Computed values

| formula | system | method | remark | result |
|---|---|---|---|---|
| adsorbate-free Ir (111) facet | C atom (in C5H7O2; bonded to 3 H and C; one of 2 alike) of the adsorbed product of the step Cu(acac)2 → Cu(acac)* + acac*, coverage 0.98 per nm² | r²SCAN on r²SCAN+rVV10 geometries | the product may have lower forms | Bader charge of C (ground state) -0.05 e; Bader charge of C (with the core hole, counting its charge) -1.14 e; adsorbate's gain of Bader electrons with the core hole (which overstates the charge transfer) 0.61 |
| chlorinated rutile TiO2(110), with 2.6 terminal Cl and 2.6 bridging Cl per nm² | C atom (bonded to 3 H and C) of intact adsorbed EtOH, coverage 0.87 per nm² | r²SCAN on r²SCAN+rVV10 geometries | - | Bader charge of C (ground state) -0.05 e; Bader charge of C (with the core hole, counting its charge) -1.09 e; adsorbate's gain of Bader electrons with the core hole (which overstates the charge transfer) 0.11 |
| hydroxylated α-cristobalite SiO2(101) (single silanols, 4.9 OH/nm²) | C atom (in C6H18ClSb2Si2; bonded to 3 H and Si; one of 6 alike) of the adsorbed product of the step O-SbCl2* + Sb(SiMe3)3 → O-SbCl(Sb(SiMe3)2)* + SiMe3Cl (earlier: SbCl3 binds at O-H and loses Cl as HCl), coverage 0.61 per nm² | r²SCAN on r²SCAN+rVV10 geometries | the product may have lower forms | Bader charge of C (ground state) -0.72 e; range of the initial-state C 1s shifts over the like atoms (highest less lowest) 0.55 eV |
| 4H-silicon carbide | Ti_Si-P_Si, 4H polytype, charge +1, on the Si site with 4 C at 1.88 to 1.89 Å | DFT-r2SCAN | - | Bader charge of C (one atom 1.1 Å from the defect's centre) -2.34 e; Bader charge of C (mean over 2 atoms 2.4 Å from the defect's centre) -2.47 e; Bader charge of C (mean over 2 atoms 2.5 Å from the defect's centre) -2.50 e; Bader charge of Si (mean over 4 atoms 2.7 Å from the defect's centre) 2.73 e; Bader charge of C (one atom 3.2 Å from the defect's centre) -2.49 e; Bader charge of C (one atom 3.4 Å from the defect's centre, the lower in value of 2 sorts there) -2.72 e |